Calculated properties

Sn2AgPd2 (space group No. 164), (10-10)-oriented surface, slab thickness = 3.9 Å; GGA-PBEsol; surface energy 1.32 J/m2
Al8Ni4Ca (space group No. 12), neutral vacant nickel site (VNi), vs. pure elements, 26 atoms/cell; GGA-PBEsol; defect formation energy 2.26 eV
La5P4S (space group No. 12); GGA-PBEsol; density of states within about 0.4 eV of the Fermi level 0.237 states/eV per atom
W8V (space group No. 139), (100)-oriented surface, slab thickness = 4.7 Å; r²SCAN; calculated band gap 0.00 eV
InAl3As2Sb2 (space group Cmm2), Si substituting for As, 12.5% Si; r²SCAN; lattice constant a 8.477 Å; lattice constant b 8.546 Å; lattice constant c 6.036 Å; mean distance from the doped site to its 4 nearest neighbours 2.495 Å; change in volume per atom -0.025 %
Li2BF5 (space group No. 141), neutral vacant fluorine site (VF) (4-fold site), periodic cell with 32 atoms; HSE; calculated widest gap near the Fermi level 7.561 eV; calculated gap between filled and empty levels 1.459 eV; net spin moment of the cell 1 μB; largest spin moment on one atom 0.019 μB
IrFeYSi2 (space group No. 119); N12; density of states within about 0.2 eV of the Fermi level 0.438 states/eV per atom
Co3Fe5B4 (space group No. 38); GGA-PBEsol; lattice constant a 6.976 Å; lattice constant b 4.144 Å; lattice constant c 7.090 Å
Hf6GeAs2 (space group P31m), neutral O interstitial, 27-atom cell; GGA-PBEsol; density of states within about 0.4 eV of the Fermi level 0.462 states/eV per atom
SrCuGe (space group P63/mmc); PET-OMat-S (machine-learned potential); energy of formation -0.42 eV/atom
Al2Zn2Mg (space group No. 139), (100)-oriented surface, slab thickness = 5.8 Å; HSEsol (remark: doubtful: it includes the strain energy of another functional's geometry); surface energy 1.15 J/m2
PtGeSb (space group No. 14), (010)-oriented surface, slab thickness = 12.9 Å; PET-MAD-S 1.6 (machine-learned potential); surface energy 1.06 J/m2
Cu2GeSe3 (space group Cmc21), (100) surface, 11.7 Å film; r²SCAN; ionization energy 4.82 eV
Cu2CdGeSSe3 (space group Cm); r²SCAN; hole mass (harmonic mean over directions) 0.171 m_e
HfNi4P2 (space group P42/mnm); MACE-MPA-0 (machine-learned potential); energy of formation -0.78 eV/atom
Bi3SbTe6 (space group No. 11), tin-for-bismuth substitution (SnBi) (site 2 of 3), 1/12 substitution; SevenNet-l3i5 (machine-learned potential); substitution energy -0.03 eV